DFT results

A copper-on-indium antisite defect in AlInCu$_2$S$_4$ (space group I-4) was studied in HSE06, where its ε(0/-1) − E$_v$ equals 0.43 eV, its E$_c$ − ε(0/-1) equals 1.64 eV, its ε(-1/-2) − E$_v$ equals 1.23 eV and its E$_c$ − ε(-1/-2) equals 0.84 eV.
A substitutional chlorine impurity at the oxygen site in Ga$_4$Sr$_3$O$_9$ (space group P-1) (2i position, fractional coordinates 0.3, 0.64, 0.91) was studied in r2SCAN with HSE06 band edges, where its ε(+1/-1) − E$_v$ equals 3.58 eV and its E$_c$ − ε(+1/-1) equals 1.05 eV.